Calculated properties

At the DFT-LDA level, CaY3 (space group P-6m2) shows a computed bandgap of 0.00 eV. At the HSE06 hybrid DFT level, the (010) facet of Si4Ta3Zr2 (space group No. 14) (6.8 Å film) shows a computed bandgap of 0.00 eV. At the HSE06 hybrid DFT level, the (110) facet of InIrY2 (space group No. 123) (9.7 Å film) shows a computed bandgap of 0.00 eV. According to HSEsol, Au2AgZn4 (space group R-3m) has a computed bandgap of 0.00 eV. According to DFT (PBEsol), the (010) facet of Cd2MgSSe2 (space group No. 44) (12.6 Å film) has a computed bandgap of 1.67 eV. At the DFT (PBEsol) level, AlAsB2PSb (space group No. 8) shows a computed bandgap of 0.17 eV. According to LDA (VWN), a (111) film of Ir3Rh (about 9 Å thick) has a computed bandgap of 0.00 eV. According to HSE06 hybrid DFT, the (111) surface of Ca2Rh6B (space group Fm-3m) (4.7 Å film) has a computed bandgap of 0.00 eV. At the HSE06 hybrid DFT level, the (010) facet of Au2Se4SiSr (space group No. 23) (7.7 Å film) shows a computed bandgap of 2.48 eV. According to DFT-LDA, a sheet of MgO8Sn6Zn has a computed bandgap of 0.90 eV. According to r2SCAN meta-GGA, the (11-20) surface of NiNbP2 (space group P63/mmc) (8.4 Å film) has a computed bandgap of 0.00 eV. According to AM05, Mo2SnV3 (space group No. 65) has a computed bandgap of 0.00 eV. According to HSE06 hybrid DFT, AgAuSnS2Te (space group Cc) has a computed bandgap of 1.41 eV. According to HSE06 hybrid DFT, CGaLu (space group No. 11) has a computed bandgap of 0.00 eV. At the DFT (PBEsol) level, the (010) facet of CrIr5 (space group No. 65) (22.7 Å film) shows a computed bandgap of 0.00 eV. At the r²SCAN+D3(BJ)-ATM level, the (001) facet of AuLaZn2 (space group No. 63) (13.5 Å film) shows a computed bandgap of 0.00 eV. At the HISS level, GdRbSe2 (space group No. 166) shows a computed bandgap of 2.86 eV. At the HSE06 hybrid DFT level, AgCuHgS4Si (space group No. 7) shows a computed bandgap of 1.69 eV. At the CAM-B3LYP level, CdHg6S2SeTe4 (space group No. 8) shows a computed bandgap of 2.09 eV. At the HSE06+D3 level, 2H-SnS2 (space group P-3m1) shows a computed bandgap of 2.49 eV. When SnS2 (P-3m1) is measured, the band gap is 2.17 eV. At the DFT-LDA level, a sheet of H3NaO2 (space group No. 61) (1 layer) shows a computed bandgap of 4.32 eV. At the HSE06 hybrid DFT level, the (100) facet of InMgPt (space group No. 107) (15.6 Å film) shows a computed bandgap of 0.00 eV. At the HSEsol+SOC level, NiPd3Cu2Sn2 (space group Pmmm) shows a computed bandgap of 0.00 eV. According to HSE12, the (110) facet of BaPt2Y (space group No. 123) (5.0 Å film) has a computed bandgap of 0.00 eV.